compound	space group	theory	remark	result
K2TbErSe4	P2/m	HSE06	4f levels left out	computed smallest direct gap 2.70 eV
CuSbOS	P4/nmm	r²SCAN	-	electron occupation of the 2p subshell per oxygen atom 4.9; occupied O 2p band center relative to the valence band maximum -5.89 eV; electron occupation of the 3p subshell per sulfur atom 4.9; occupied S 3p band center relative to the valence band maximum -3.93 eV
Rh3In2Sn	P-3m1	r²SCAN	-	Fermi-level DOS projected onto Rh 4d orbitals (per eV per Rh atom) 0.91; Fermi-level DOS projected onto In 5s orbitals (per eV per In atom) 0.072; Fermi-level DOS projected onto In 5p orbitals (per eV per In atom) 0.26; Fermi-level DOS projected onto Sn 5s orbitals (per eV per Sn atom) 0.11; Fermi-level DOS projected onto Sn 5p orbitals (per eV per Sn atom) 0.31
C$_{18}$H$_{16}$N$_{2}$S$_{4}$	P2$_{1}$/c, monoclinic	r2SCAN+rVV10	-	m*$_{DOS}$ (electrons) 5.3 m0; electron effective density of states (Nc) at 300 K 3.1e+20 cm^-3; ΔE to next CB 0.00 eV; m$_{h}$* 6.2 m0; density of states effective mass of holes 9.0 m0; effective DOS N$_{v}$ (T = 300 K) 6.8e+20 cm^-3